According to r²SCAN+D4, ZrCl4 (C2/m, monoclinic) has a density of 2.94 g/cm^3. As measured, ZrCl4 (monoclinic, P2/c) has a density of 2.803 g/cm³ (288 K).
According to r²SCAN, from the optical spectrum, Sr4Ti5P2O9 (P4/mbm) (wavelength: 555, thickness: 200) has a ħω_p (Drude) of 2.39 eV.
According to r2SCAN, BaNH (Pnma, orthorhombic) has a r2SCAN-calculated ε_inf of 4.58.
At the r2SCAN level, LuIn2Al (P4/mmm, tetragonal) shows an atomic volume of 22 Å^3/atom.
At the r2SCAN level, LiPt2In (I4/mmm, tetragonal) shows a magnetic moment per atom of 0.0 μ_B/atom.
At the r²SCAN+rVV10 level, LaBiSb2O8 (C2, monoclinic) shows a density of 7.66 g/cm^3, a formation energy with respect to competing phases of 6 meV atom⁻¹ and an atomisation energy per atom of 5.04 eV atom⁻¹.
At the r2SCAN level, TaNb4Te4 (P-1, triclinic) shows a density of 8.55 g/cm^3, a formation energy with respect to competing phases of 37 meV atom⁻¹, an atomisation energy per atom of 5.17 eV atom⁻¹ and an electronic DOS g(E_F) of 0.38 per eV per atom.
At the r²SCAN+rVV10 level, beta-Ag2Te shows a computed band gap of 0.0 eV. Experimentally, it has a band gap of 0.02 eV.
According to r2SCAN, BaUO2Br6 (P1) has an atomic volume of 34 Å^3/atom.
According to r²SCAN+D4, RhSe3 (C2/m, monoclinic) has a density of 6.53 g/cm^3 and an electronic DOS g(E_F) of 0.475 per eV per atom.
According to r²SCAN+rVV10, Ta2BSe2 (P-3m1) has an exfoliation energy normalised by in-plane area of 23.8 meV Å⁻².
According to r²SCAN+rVV10, InBr3 (C2/m, monoclinic) has a ΔH_f of -1.0 eV atom⁻¹. In the lab, it shows a formation enthalpy of -428.9 kJ/mol (298 K).
At the r²SCAN+rVV10 level, K3AgTe2 (Ibam, orthorhombic) shows a magnetic moment per atom of 0.0 μ_B/atom.
At the r2SCAN level, Zr2NbGe2 (P4/mbm, tetragonal) shows an atomic volume of 18 Å^3/atom.
According to r2SCAN, Rh2O3(II)-type Al2O3 has a B_0 of 256 GPa. When Al2O3 (phase not stated) is measured, the bulk modulus is 255 GPa (single crystal, adiabatic, Birch-Murnaghan fit, shock-wave Hugoniot).
At the r²SCAN+rVV10 level, LuOI (P4/nmm, tetragonal) shows a computed minimum vertical gap between the valence and conduction bands of 4.01 eV.